{"formula": "Co2TiSnO6", "sg": "R3, No. 146", "xc": "DFT (PBE)", "remark": "doubtful: it includes the strain energy of another functional's geometry", "CoTiO3–CoSnO3 mixing energy (R-3 endmembers as reference) [meV per atom]": 27.66}